Crystal  Symmetry  Case  Theory  Remark  Result
Ta<sub>2</sub>Si  I4/mcm  Ni-on-Ta substitution, site fraction 1/16  HISS  -  DOS within ~0.4 eV of E<sub>F</sub> 0.380 states/eV per atom
Al<sub>3</sub>Ni<sub>5</sub>  Cmmm  -  HISS  -  DOS within ~0.4 eV of E<sub>F</sub> 0.282 states/eV per atom
Hf3Zr3In  P63/m  Ge substituting for In, 1 in 4  r2SCAN+rVV10  -  DOS within ~0.4 eV of E<sub>F</sub> 0.878 states/eV per atom
Ti<sub>4</sub>NO  I4<sub>1</sub>md  -  PBEsol  -  DOS within ~0.4 eV of E<sub>F</sub> 0.547 states/eV per atom
Zn<sub>7</sub>Rh  Fm-3m  neutral antisite Zn on the Rh sublattice, supercell of 32 atoms  PBEsol  -  DOS within ~0.4 eV of E<sub>F</sub> 0.278 states/eV per atom
AlZnCuNi  P4mm  Pb-on-Al substitution, site fraction 1/8  LDA  -  DOS within ~0.4 eV of E<sub>F</sub> 0.345 states/eV per atom
Ti7WSn2C4P2  P3m1  middle pair  HSE06  -  DOS within ~0.4 eV of E<sub>F</sub> 0.315 states/eV per atom
Pd<sub>9</sub>CoFe<sub>2</sub>  P4/mmm  Ni-on-Co substitution, site fraction 1/4  r2SCAN  doubtful: the run may have ended in a false, metastable or unconverged electronic or spin state  DOS within ~0.4 eV of E<sub>F</sub> 0.743 states/eV per atom; spin polarisation near the Fermi level -42.16 %